| Crystal | System | Functional | Remark | Result |
|---|---|---|---|---|
| an isolated pair of neutral Sr and Tl atoms | lowest electronic state found, relative to the separate atoms | scalar-relativistic CCSD(T) | not checked against measurements; lacks spin-orbit coupling, which matters here | interaction energy (3 Å apart) -0.066 eV |
| an isolated pair of neutral S and Br atoms | lowest electronic state found, relative to the separate atoms | scalar-relativistic CCSD(T) | not checked against measurements | interaction energy (1.5 Å apart) 8.679 eV; interaction energy (1.6 Å apart) 4.003 eV; interaction energy (1.8 Å apart) -0.683 eV; interaction energy (2 Å apart) -2.198 eV |